Calculated properties

DFT-LDA predicts that a neutral Pb antisite on the Li site (site 2 of 2) in PbCaLi$_2$Cl$_6$ in R3 (relative to the pure elements, supercell of 30 atoms) (remark: doubtful: it includes the strain energy of another functional's geometry) has a formation enthalpy of 3.22 eV.

DFT-LDA predicts that a neutral Ge antisite on the S site (site 7 of 9) in Sn$_8$Ge$_2$S$_9$Se in P1 (relative to the pure elements, supercell of 40 atoms) (remark: doubtful: it includes the strain energy of another functional's geometry) has a formation enthalpy of 1.96 eV.

hybrid DFT (HSE06) predicts that the neutral Br vacancy (next to 1 Mn and 2 V) in MnV$_2$Br$_6$ in C2/m (relative to the pure elements, supercell of 27 atoms) (remark: not the ground state; doubtful: it includes the strain energy of another functional's geometry) has a formation enthalpy of 3.79 eV.

DFT (PBEsol) gives the neutral Ti vacancy (site 3 of 3) in CoRu$_3$TaTi$_3$ in P4mm (relative to the pure elements, supercell of 32 atoms) a formation enthalpy of 3.66 eV.

DFT (PBEsol) predicts that the neutral Mg vacancy in Ga$_3$Pd$_2$RhMg$_3$ in P$\bar{6}$2m (relative to the pure elements, supercell of 27 atoms) has a formation enthalpy of 1.96 eV.

PET-OMat-S (machine-learned potential) gives a neutral N self-interstitial in Al$_7$InN$_8$ in Cm (relative to the pure elements, supercell of 32 atoms) a formation enthalpy of 3.84 eV.

DFT (r2SCAN) gives the neutral Au vacancy (next to 12 Au) in Au$_4$V in Fmmm (30-atom supercell, V-rich conditions) a formation enthalpy of 0.44 eV.

hybrid DFT (HSE06) predicts that the neutral B vacancy (3-fold site) in AlMn$_3$B$_4$ in Pmmm (relative to the pure elements, supercell of 32 atoms) (remark: doubtful: it includes the strain energy of another functional's geometry) has a formation enthalpy of 0.30 eV.

MS-B86bl predicts that a neutral Ta-on-W antisite in Ta2NbWC3 in R3m (28-atom cell, from the pure elements) (remark: doubtful: it includes the strain energy of another functional's geometry) has a formation enthalpy of -1.09 eV.

DFT-LDA gives the neutral Cu vacancy in CuI$_3$ in P$\bar{1}$ (32-atom supercell, Cu-rich conditions) (remark: doubtful: it includes the strain energy of another functional's geometry) a formation enthalpy of 0.69 eV.

MACE-MPA-0 (machine-learned potential) predicts that the neutral Ge vacancy (site 2 of 4) in Sn$_3$Ge$_2$ in C2 (30-atom supercell, Ge-rich conditions) has a formation enthalpy of 0.78 eV.

r²SCAN+D3(BJ) gives a neutral Ca interstitial in CaBiBS4 in P-1 (28-atom cell, from the pure elements) a formation enthalpy of -1.91 eV.

r²SCAN+SOC gives a neutral Sr self-interstitial in ZnRh$_2$Sr$_3$ in R$\bar{3}$c (relative to the pure elements, supercell of 24 atoms) (remark: doubtful: it includes the strain energy of another functional's geometry) a formation enthalpy of 1.63 eV.

MACE-MPA-0 (machine-learned potential) predicts that a neutral Sn-on-Cd antisite (site 2 of 2) in Cd3SnSe4 in P4/mmm (32-atom cell, from the pure elements) has a formation enthalpy of 0.07 eV.

MACE-MPA-0 (machine-learned potential) predicts that the neutral In vacancy (site 2 of 2) in In$_3$Pd$_{12}$Pt in P4/mmm (relative to the pure elements, supercell of 32 atoms) has a formation enthalpy of 3.24 eV.

rVV10 predicts that a neutral Cu interstitial in ZrBr2I2 in P-1 (30-atom cell, from the pure elements) (remark: doubtful: it relaxed to a cell whose proportions differ from the given one's by over 8%) has a formation enthalpy of 1.36 eV.

PET-OMAD-S (machine-learned potential) predicts that a neutral Bi antisite on the As site in Sc$_4$AsSb$_2$Bi in P2/m (relative to the pure elements, supercell of 32 atoms) has a formation enthalpy of 1.18 eV.

SevenNet-0 (machine-learned potential) predicts that a neutral O vacancy (site 1 of 6) in ScZn3GaO6 in R3m (33-atom cell, from the pure elements) has a formation enthalpy of 4.62 eV.

PET-OMat-S+D3(BJ) (machine-learned potential) predicts that a neutral N vacancy (site 2 of 3) in anti-B-sesquioxide-type Mg3N2 in C2/m (45-atom cell, Mg-rich) has a formation enthalpy of 1.32 eV.

AM05 predicts that a neutral Te vacancy (site 2 of 2) in Sr4Te3 in R-3m (28-atom cell, Sr-rich) (remark: doubtful: it includes the strain energy of another functional's geometry) has a formation enthalpy of 0.60 eV.

optB86b-vdW gives the neutral Te vacancy in MoTaSe$_3$Te in Pmm2 (relative to the pure elements, supercell of 24 atoms) (remark: doubtful: it includes the strain energy of another functional's geometry) a formation enthalpy of 2.31 eV.

DFT (r2SCAN) gives the neutral Mg vacancy (12-fold site) in Zn$_6$Mg$_6$Ca in P6/mmm (relative to the pure elements, supercell of 39 atoms) a formation enthalpy of 0.56 eV.

hybrid DFT (HSE06) gives a neutral Zr antisite on the Ni site (7-fold site) in Ni$_3$ZrGe$_2$ in P6$_3$/mmc (relative to the pure elements, supercell of 36 atoms) (remark: doubtful: it includes the strain energy of another functional's geometry) a formation enthalpy of 1.15 eV.

hybrid DFT (HSE06) predicts that a neutral Al-on-B antisite (site 2 of 2) in AlB4N5 in Imm2 (50-atom cell, from the pure elements) has a formation enthalpy of 1.28 eV.

PET-OMAD-S (machine-learned potential) predicts that the neutral Ge vacancy in Nb$_2$BGe in P6$_3$/mmc (relative to the pure elements, supercell of 32 atoms) has a formation enthalpy of 2.48 eV.

DFT (PBEsol) predicts that the neutral Zn vacancy in Al$_3$Zn$_2$La$_2$ in P2$_1$/m (relative to the pure elements, supercell of 28 atoms) has a formation enthalpy of 1.40 eV.

MACE-MPA-0 (machine-learned potential) predicts that a neutral Pt self-interstitial in Pt$_5$ScSi in P4/mmm (relative to the pure elements, supercell of 28 atoms) has a formation enthalpy of 2.63 eV.

DFT (PBEsol) gives a neutral Al antisite on the Y site in AlY$_3$O in Pm$\bar{3}$m (relative to the pure elements, supercell of 40 atoms) (remark: doubtful) a formation enthalpy of 1.79 eV.

DFT (PBEsol) predicts that the neutral Al vacancy in B8 AlP (72-atom supercell, P-rich conditions) has a formation enthalpy of 1.84 eV.

hybrid DFT (HSE06) gives the neutral Zn vacancy (site 4 of 5) in Zn$_5$Cd$_3$S$_5$Se$_3$ in Cm (relative to the pure elements, supercell of 32 atoms) (remark: doubtful: it includes the strain energy of another functional's geometry) a formation enthalpy of 5.00 eV.

hybrid DFT (HSE06) gives a neutral Ge-on-Au antisite in CaAuZn2Ge in I4mm (25-atom cell, from the pure elements) (remark: doubtful: it includes the strain energy of another functional's geometry) a formation enthalpy of 0.35 eV.

PET-OMat-S (machine-learned potential) gives a neutral Ca self-interstitial in ZnCaAsH in R$\bar{3}$m (relative to the pure elements, supercell of 56 atoms) a formation enthalpy of 1.20 eV.